| Formula | Symmetry | Method | Result |
|---|---|---|---|
| Ti4Sb2S11 | P-1 | HSE06 hybrid DFT | calculated smallest valence-to-conduction band separation at the same k-point 0.68 eV; calculated band gap with SOC 0.65 eV |
| cubic Ag24PaO32P7 | #197 | r²SCANh | atomic volume 13.8 Å^3/atom |
| rhombohedral Pt4K | #166 | r2SCAN meta-GGA | E_form -0.15 eV atom⁻¹ |
| cubic In4GeTe4 | #205 | r²SCAN+rVV10 | ρ 5.94 g/cm3; signed distance to the hull of all other phases (positive above) 50 meV/atom; energy of cohesion 3.08 eV atom⁻¹ |